DFT results

Calculations on Ruddlesden-Popper Ba2SnO4 (I4/mmm) (+2% uniaxial strain along [110]) with DFT (PBEsol) (remark: without LO-TO splitting) yield a highest optical phonon frequency at Γ of 577 cm^-1.